Calculated properties

When ordered Al₀.₅In₀.₅GaNAs (Pm) is calculated with r2SCAN, the heat of formation is -0.39 eV/atom.

When Lu₂B₂O₄SeS (Cm) is calculated with r2SCAN, the heat of formation is -2.69 eV/atom.

We ran rev-vdW-DF2 on TaPt₂S₂Se₄ (P3m1) (remark: doubtful: it includes the strain energy of another functional's geometry) and found that its heat of formation is -0.56 eV/atom.

When LiZrIrSn (F-43m) is calculated with PET-MAD-S 1.6 (machine-learned potential), the heat of formation is -0.73 eV/atom.

Measurements on Sr2SiO4 (phase not stated) find a formation enthalpy of -2304.5 kJ/mol (298 K). When Sr₂SiO₄ (Fddd) is calculated with LDA (remark: doubtful: it includes the strain energy of another functional's geometry), the heat of formation is -3.36 eV/atom.

We ran HSE06 on CaCu₂In (P4/mmm) and found that its heat of formation is -0.03 eV/atom.

We ran optPBE-vdW on TaNb₂Os₃Rh₆ (C2/m) and found that its heat of formation is -0.39 eV/atom.

When Ba₂BN₂Cl (R3̄m) is calculated with PET-OMAD-S (machine-learned potential), the heat of formation is -1.49 eV/atom.

We ran r2SCAN on AuIrO2 (P63/mmc) and found that its heat of formation is -0.44 eV/atom.

We ran BEEF-vdW on TaTiMo₂ (C2/m) and found that its heat of formation is -0.07 eV/atom.

We ran MACE-MPA-0 (machine-learned potential) on KY₂NbO₆ (C2/m) and found that its heat of formation is -3.14 eV/atom.

When Rb2LaBiS4 (P2/m) is calculated with PET-OMAD-S (machine-learned potential), the heat of formation is -1.30 eV/atom.